Simulation summary

| compound | symmetry | system | theory | remark | result | experiment |
|---|---|---|---|---|---|---|
| KLaHf2O6 | P2_1/m | - | HSE | - | calculated minimum direct energy gap 5.35 eV; calculated SOC-corrected band gap 5.21 eV; ρ 7.59 g/cm3; energy above the convex hull of competing phases 152 meV/atom | - |
| CaB2C2 | I4/mcm | - | r²SCAN | - | ρ 2.70 g/cm3; energy above the convex hull of competing phases -68 meV/atom; E_coh 6.36 eV atom⁻¹ | - |
| ScVCo2Bi2 | I-42d | (100) surface, no spin | r²SCAN | - | specific surface energy 1.5 J/m^2 | - |
| CdIn2GeN4 | I-42m | - | HSE06+D3 | - | calculated minimum direct energy gap 1.30 eV; calculated SOC-corrected band gap 1.30 eV; ρ 7.04 g/cm3; energy above the convex hull of competing phases 35 meV/atom | - |
| MgNi2O3 | P4/mmm | - | HSE | - | calculated electronic band gap 4.7 eV | - |
| Pd4Pt5Bi | I4/mmm | - | r²SCAN+rVV10 | - | cell volume per atom 16 Å³ per atom | - |
| aluminum nitride | Pbam | - | r²SCAN | - | bulk modulus B0 203 GPa | AlN (4-coordinated, P63mc): bulk modulus = 194 GPa |
| MgZrInB3 | R-3m | - | r²SCAN | - | ΔEf -0.6 eV atom⁻¹ | - |
| Cs4ZnSe3 | P2_1/m | neutral missing Zn atom (v(Zn)), Zn-rich growth conditions | r²SCAN+rVV10 | - | defect formation energy 2.3 eV | - |
| MgZn4Te5 | I-4 | (312) facet | r²SCAN+rVV10 | - | specific surface energy 0.4 J/m^2 | - |
| V18Te17 | P-6m2 | - | r²SCAN+rVV10 | - | largest atomic magnetic moment 2.52 μB; saturation magnetic polarisation Js 0.00 T; energy change from FM to the most stable non-FM ordering -174 meV per magnetic atom | - |
| AlF3 | P-1 | - | r²SCAN | - | ρ 3.17 g/cm3; energy above the convex hull of competing phases 33 meV/atom; E_coh 5.39 eV atom⁻¹ | AlF3 (R-3c): cohesive energy = 5.35 eV per atom (heats of formation); AlF3 (trigonal, R-3c): density = 3.1 g/cm³ |
| Sn7H | P-3m1 | - | r²SCAN+rVV10 | - | magnetization M 0.0 μB per atom | - |
| La5Nd3O12 | P3m1 | - | HSE | - | cell volume per atom 16 Å³ per atom | - |
| ZnBeSe2 | I-42d | - | HSE | - | magnetization M 0.0 μB per atom | - |
| Mg2Ir | I4/mmm | - | r²SCAN | - | shear modulus 55 GPa; Young's modulus 136 GPa | - |
| Na2Sr10Zn12O22(O2) | P1 | (101) facet | r²SCAN | perhaps lowered by a distortion | specific surface energy 0.8 J/m^2 | - |
| TlAlAs2S5 | P1 | - | r²SCAN | - | cell volume per atom 26 Å³ per atom | - |
| LiCuZnTe2 | P-4m2 | (113) facet | r²SCAN | - | specific surface energy 0.3 J/m^2 | - |
| barium aluminum niobate | Fm-3m | - | HSE | - | calculated minimum direct energy gap 4.60 eV; calculated SOC-corrected band gap 4.57 eV; ρ 6.48 g/cm3; energy above the convex hull of competing phases 29 meV/atom | - |
| Be2SiC2 | P4_2/nmc | - | r²SCAN | - | ε_elec from r2SCAN 6.89 | - |
| RaBi2Te4 | Pnma | neutral missing Ra atom (v(Ra)), Ra-rich growth conditions | r²SCAN+rVV10 | - | defect formation energy 5.5 eV | - |
| Mn3Pd6Bi | P21/m | - | r²SCAN | - | ΔEf -0.4 eV atom⁻¹ | - |
| TiTe4 | P4/mcc | - | r²SCAN+rVV10 | - | shear modulus 24 GPa; Young's modulus 58 GPa | - |
| barium orthogermanate | Pnma | - | HSE | - | calculated electronic band gap 5.9 eV | - |
| aluminum tantalate | I4_1/a | - | HSE | - | calculated minimum direct energy gap 5.33 eV; calculated SOC-corrected band gap 5.28 eV | - |
| CuAuBi3 | P21/m | - | r²SCAN+rVV10 | - | ΔEf 0.1 eV atom⁻¹ | - |
| Mg17AlTe18 | P2/m | - | r²SCAN | - | magnetization M 0.0 μB per atom | - |
| layered perovskite Rb2La2Ti3O10 | - | - | r²SCAN+U+rVV10 | - | calculated minimum direct energy gap 2.82 eV | - |
| Cu6PtO8 | Immm | - | r²SCAN | - | magnetization M 0.0 μB per atom | - |
| MgZn4Se5 | Imm2 | - | HSEsol | - | magnetization M 0.0 μB per atom | - |
| Hf4GaSn2N2 | P-6m2 | (0001) facet | r²SCAN | on (0001), next to Sn | dissociative adsorption barrier of gas-phase H2 (r2SCAN) 1.09 eV; transition-state energy ETS for dissociative adsorption of H2 (r²SCAN) 1.09 eV; dissociative chemisorption energy of H2 with fragments on neighbouring sites at the r²SCAN level 0.58 eV | - |